DFT results

With HISS, we obtain for SnZn2As3 in Cc, monoclinic a calculated band gap of 0.0 eV.

Calculations on a neutral Cd vacancy (next to 3 Se and 1 Te) in Cd4MgSe2Te3 in Cm, monoclinic (pure-element reservoirs, 30-atom supercell) with r²SCAN yield a defect formation energy of 3.7 eV.